Calculated properties

## CdZn₃Se₂Te₂ (No. 6)
mBJ results
remark: doubtful
hole effective mass mh* harmonically averaged over directions: 0.569 mₑ

## Sn₂TiGeS₄Se₄ (No. 5), using the Sn₂SiGeS₄Se₄ cell parameters
DFT (PBEsol) results
hole effective mass mh* harmonically averaged over directions: 0.636 mₑ

## MnAg₂Sn (No. 225)
DFT-LDA results
density of states within about 0.2 eV of the Fermi energy: 0.366 states/eV per atom
average electron speed at the Fermi level: 6.531 10⁵ m/s
spin polarization P close to the Fermi level: -38.11 %
largest local spin magnetic moment μ_spin: 3.678 μB

## HfSn₃O₈ (No. 47)
DFT-LDA results
calculated smallest direct gap: 1.008 eV

## Y₂Sc₃AlN₆ (No. 8)
DFT (PBEsol) results
remark: doubtful: the gap is so narrow that the bands may be inverted
electron band mass: 0.19 mₑ

## La₂O₃ (No. 164), using the Gd₂O₃ cell parameters
DFT (PBE) results
G_VRH: 59.52 GPa
Young's modulus (Voigt–Reuss–Hill average): 162.2 GPa
elastic constant C11: 314.2 GPa
elastic constant C12: 222.2 GPa
elastic constant C13: 154.2 GPa

## Cd₆SSe₂Te₃ (No. 156)
rev-vdW-DF2 results
remark: doubtful: it includes the strain energy of another functional's geometry
ΔEf: -0.46 eV per atom

## hcp Re (No. 194)
DFT-LDA results
density of states within about 0.2 eV of the Fermi energy: 0.834 states/eV per atom
average electron speed at the Fermi level: 5.761 10⁵ m/s

## ZnSe
DFT (PBEsol) results
bulk modulus B0: 66 GPa
experimental value: bulk modulus = 62.4 GPa (zincblende)

## Co2GeSi (P21), +1% uniaxial strain along [010], other dimensions held
DFT (PBE) results
elastic strain energy: 1.000 meV/atom
uniaxial stress (tension positive): 2.805 GPa

## monoclinic InSe (C2/m)
optB88-vdW results
hole effective mass mh* harmonically averaged over directions: 0.270 mₑ
experimental value: InSe (hexagonal): hole mass = 0.5 m_e (in the basal plane)

## AlNbO₄ (No. 115), pressure: 5 GPa
DFT (PBEsol) results
atomic volume: 9.5 A^3/atom